[vdW-DF-cx] Ca7Tl3O2 (space group Cmmm, orthorhombic): average volume per atom = 22.9 Å3/atom
[r2SCAN meta-GGA] Ni2AgSi4 (space group R-3m, rhombohedral): formation enthalpy = -0.24 eV per atom
[r2SCAN meta-GGA] pyrochlore lanthanum hafnate: lattice contribution to the thermal conductivity along a at 300 K (Boltzmann transport, r2SCAN functional) = 2.92 W m-1 K-1, b-axis κ_l at T = 300 K obtained by solving the BTE with the r²SCAN functional = 2.92 W m-1 K-1, lattice thermal conductivity κ_L in the c direction at 300 K from the phonon BTE with the r2SCAN functional = 2.92 W m-1 K-1, MFP below which phonons contribute 50% of κ_lat at 300 K (r²SCAN, BTE) = 26.0 nm, directionally averaged lattice thermal conductivity κ_l at 300 K for a monoisotopic composition (Peierls–Boltzmann equation, r2SCAN) = 2.92 W m-1 K-1, fractional four-phonon contribution to the inverse lifetime of heat-carrying phonons at 300 K from Boltzmann transport theory at the r2SCAN level = 14.9 %
[r2SCAN+rVV10] (1 0 0) layered lithium trititanate surface: E_surf = 0.88 J m-2